crystal  symmetry  functional  remark  energy of mixing from BaTiO3 and PbTiO3 in the R3m structure [meV/atom]
BaPb2Ti3O9  P3m1  MACE-MPA-0 (machine-learned potential)  doubtful: the cell and its end members may not have kept one structure  -2.600
Ti₂PbBaO₆  R3m, rhombohedral  DFT (PBEsol)  doubtful: the cell and its end members may not have kept one structure  0.837
Ti₃PbBa₂O₉  P3m1, trigonal  HSE06 hybrid DFT  doubtful: it includes the strain energy of another functional's geometry  4.836